Compound  Symmetry  Method  Remark  Formation energy per atom [eV atom⁻¹]
NiPS3 (nickel hexathiohypodiphosphate)  #12  r2SCAN  doubtful: it includes the strain energy of another functional's geometry  -0.43
perovskite zinc metagermanate  #62  PBEsol  -  -1.60